Formula  Space group  System  Functional  Density of states within about 0.4 eV of the Fermi energy [states/eV per atom]
ZrNi2Si2  No. 139  indium dopant on a nickel site (In(Ni)), 1 in 10  HSE  0.316